First-principles data

Formula; Space group; Case; Functional; Remark; Result
monoclinic Cd4 Hg1 Mg1 S6; #8; point defect V_S× (site 4 of 6), 36-atom supercell, elemental reference states; PBEsol; -; formation energy 2.13 eV
trigonal S2 Se2 Sn1 V1; #164; point defect Sb_Sn, on 1 of 4 sublattice sites; r2SCAN+rVV10; -; "density of states within about 0.4 eV of the Fermi level 0.406 states/eV per atom; spin polarisation near the Fermi level 67.21 %; net spin moment of the cell 4.43 μB; largest spin moment on one atom 1.422 μB"
cubic In1 La1 Mg1 Sr1; #216; (110) slab, 8.4 Å thick; HSE06; doubtful: it includes the strain energy of another functional's geometry; surface energy 0.68 J/m²
La2Ir3PdAl4; P-4m2; neutral Pd-on-La antisite, 40-atom cell; HSE06; -; density of states within about 0.4 eV of the Fermi level 0.425 states/eV per atom
monoclinic Ga4 S2 Se1 Te1; #6; 2D sheet, thickness of 2 layers; GW (G₀W₀@r2SCAN); -; computed band gap 2.57 eV
monoclinic Li2 S3 Te1; #14; (010) slab, 11.3 Å thick; SG4; doubtful: it includes the strain energy of another functional's geometry; surface energy 0.97 J/m²
tetragonal Al2 Au1 Ca1 Pt1; #129; (100) slab, 4.3 Å thick; r2SCAN; -; work function 3.24 eV
Ca2Co4Ga5Ge; P1; far pair; HSE12; -; density of states within about 0.4 eV of the Fermi level 0.326 states/eV per atom
tetragonal Al5 Cu1 Hf1; #123; point defect Bᵢ×, 28-atom supercell; rev-vdW-DF2; -; density of states within about 0.4 eV of the Fermi level 0.400 states/eV per atom
WHfTe2S2; Cm; -; r2SCAN+rVV10; -; volume 23.5 Å³ per atom
trigonal Al7 Zn2; #162; (10-10) slab, 12.7 Å thick; HISS; doubtful: it includes the strain energy of another functional's geometry; surface energy 1.00 J/m²
SrHN; I4mm; -; HSE06; doubtful; hole mass (harmonic mean over directions) 0.844 m_e